Computed values

Task: estimate the r2SCAN result for Au₂Cu (101̄0) (P6̄2m) (19.5 Å film).
Answer: theoretical band gap 0.00 eV

Task: estimate the r²SCAN+D3(BJ) result for In₂PSb (I4̄2d).
Answer: me* 0.04 m_0

Task: estimate the LDA result for Ga(Cd) in CsMg₂Cd₂As₃ (Pmmm) (1 in 8) (remark: doubtful: it includes the strain energy of another functional's geometry).
Answer: substitution energy 0.28 eV

Q: What does vdW-DF-C09 give for Mg₃Sc₃CuGe₂ (101̄0) (P6̄2m) (6.0 Å film) (remark: doubtful: it includes the strain energy of another functional's geometry)?
A: The E_surf is 1.59 J m-2.

Task: estimate the r2SCAN result for Zr₂Sn (101) (I4/mcm) (4.4 Å film).
Answer: DOS within ~0.2 eV of EF 1.145 states/eV per atom

Q: What does r2SCAN give for NbW₂Mo₃ (010) (Cmmm) (9.5 Å film)?
A: The theoretical band gap is 0.00 eV.

Q: What does HISS give for the (110) surface of MnFeNiGa (F-43m) (6.0 Å film)?
A: The DOS within ~0.2 eV of EF is 0.257 states/eV per atom, the DOS spin polarization near EF is 2.51 % and the largest single-site spin moment (m_max) is 4.189 Bohr magnetons.

Task: estimate the r²SCAN+D3(BJ)+SOC result for YPt₂Al (112̄0) (R3̄m) (8.7 Å film).
Answer: DOS within ~0.2 eV of EF 0.558 states/eV per atom

Task: estimate the r2SCAN result for M-terbium orthotantalate (010) (5.5 Å film) (remark: doubtful: the cell isn't fully relaxed).
Answer: E_surf 1.35 J m-2

Q: What does r2SCAN give for Ag(Ti) in Hf₃Ti₂C₅ (C2/m) (1 in 6)?
A: The substitution energy is 7.14 eV.

Q: What does r2SCAN give for Sn substituting for P in MgIn2P2 (P63/mmc) (1 in 16)?
A: The DOS within ~0.4 eV of EF is 0.117 states/eV per atom.

Q: What does EAM (force field) give for Zr₃Ni (Cmcm) (remark: doubtful: it relaxed to a cell whose proportions differ from the given one's by over 8%)?
A: The softest optical mode frequency at q = 0 (negative if unstable) is 76.53 cm^-1.

Q: What does HSEsol give for the (010) surface of Hf2NiSi2 (C2/m) (7.7 Å film) (remark: doubtful: it includes the strain energy of another functional's geometry)?
A: The E_surf is 2.75 J m-2.

Task: estimate the r2SCAN result for MgHg₂S₃ (Cmc2₁).
Answer: mh* (harmonic average over directions) 0.396 m_0

Q: What does r2SCAN give for the (010) surface plane of IrP₂ (iridium diphosphide) (P2₁/c) (5.8 Å film)?
A: The E_surf is 1.72 J m-2.

Q: What does r²SCAN+D3(BJ) give for Lu(La) (next to 3 As, 2 Bi and 1 Sb) in La₄As₂SbBi (P2/m) (1 in 16)?
A: The substitution energy is 0.75 eV.